Computed values

## AlNaSi in P4/nmm, -1% isotropic strain within the (110) plane
PET-OMat-S (machine-learned potential) results
remark: without LO-TO splitting
highest phonon wavenumber at q = 0 (without LO–TO splitting): 378 1/cm

## cubic perovskite CsCdF3 in Pm-3m, +2.4% uniaxial strain along [001]
r2SCAN results
ΔE vs. the undeformed cell: 2.553 meV per atom
uniaxial normal stress (compression negative): 2.106 GPa

## Sc2ZnO4 in R3m
rigid-ion Morse (force field) results
compression modulus: 167 GPa

## zirconium(IV) sulfide (ZrS2) in P42/nmc
HSE06@PBE results
calculated Eg: 1.89 eV
experiment: ZrS2 (C6, P-3m1): band gap = 1.68 eV (indirect)

## magnesium selenide (MgSe) in F-43m, in the MgS lattice
PET-OMat-S (machine-learned potential) results
Voigt–Reuss–Hill shear modulus: 8.60 GPa
Hill Young's modulus EH: 24.94 GPa
elastic stiffness coefficient c11: 86.56 GPa
elastic stiffness coefficient c12: 79.31 GPa
elastic stiffness coefficient c44: 15.14 GPa
Voigt-Reuss-Hill Poisson ratio ν_VRH: 0.449

## Au3Sb in P-6m2
PBEsol results
calculated Eg: 0.00 eV

## NbHfGe2 in R-3m
PBE results
ΔEf: -0.35 eV per atom

## ordered In0.75Ga0.25P in R3m, -2.4% biaxial (0001) strain at constant perpendicular cell length
GFN1-xTB (tight binding) results
ΔE vs. the undeformed cell: 15.30 meV per atom
mean biaxial stress (tension positive): -4.256 GPa